Calculated properties

SiH3(NEt2) adsorbed on bare Ir(111), coverage 0.98 per nm², reacted: split into SiC4H10N (on Ir) and 3 × H (on Ir), 3 Si-H bonds opened
functional: r2SCAN+rVV10
shortest Si-Ir bond length between adsorbate and surface: 2.29 Å
shortest H-Ir bond length between adsorbate and surface: 1.59 Å

gas-phase dissociation AlCl2(NMe3) → AlCl(NMe3) + Cl
functional: B2GP-PLYP-D3(BJ)//ωB97X-D3(BJ)
remark: not checked against measurements
bond cleavage energy at 0 K: 3.79 eV

bare Cu(111), surface Cu atom (bonded to 9 Cu, and to Si of the adsorbate; level with the adsorbate-free surface's top heavy atom; one of 2 alike) beside reacted Si2Cl6 (split into Cl5Si2 (on Cu) and Cl (on Cu)), coverage 1.14 per nm²
functional: r2SCAN on r2SCAN+rVV10 geometries
remark: other products may be lower
atoms-in-molecules (AIM) charge on Cu in the ground state: -0.03 e
Bader charge of Cu with the core hole (hole charge included): 0.48 e
initial-state ΔBE(Cu 2p3/2) range across like atoms (max − min): 0.21 eV

NiSi2 (space group Fm-3m), free-standing (111) slab, 1.55 nm thick,, slab of 15 atomic planes cleaved to leave Si 0.78 Å above the underlying Ni plane on each face, conduction along [1-21] at 300 K
functional: DFT-r2SCAN
remark: not checked against measurements
width-normalized ballistic conductance: 9.85 G₀/nm
Sharvin conductance per unit cross section G_Sh/A: 0.491 ×10¹⁵ S/m²
Sharvin conductance per unit area relative to the bulk value: 0.859
conductivity normalised by its bulk value at the same constant τ: 0.808